Task: estimate the SOGGA11 result for Mg2TaIn [P4/mmm].
Answer: elastic constant C13 36.79 GPa, elastic constant C33 124.4 GPa, elastic constant C44 46.75 GPa, Voigt-Reuss-Hill Poisson ratio ν_VRH 0.234, longitudinal sound velocity vl (polycrystalline) 4.368 km/s and transverse sound velocity vt of the polycrystalline aggregate 2.574 km/s

Q: What does GGA-PBEsol give for CdKP [P63/mmc]?
A: The elastic constant C13 is 10.44 GPa, the elastic constant C33 is 32.42 GPa, the elastic constant C44 is 14.62 GPa, the Voigt-Reuss-Hill Poisson ratio ν_VRH is 0.231, the longitudinal sound velocity vl (polycrystalline) is 4.080 km/s and the transverse sound velocity vt of the polycrystalline aggregate is 2.413 km/s.